DFT results

| compound | space group | functional | ΔEf [eV/atom] |
|---|---|---|---|
| CaAl3C3 | P63/mmc | r2SCAN | -0.15 |
| YNiBeB | Cmcm | r2SCAN | -0.38 |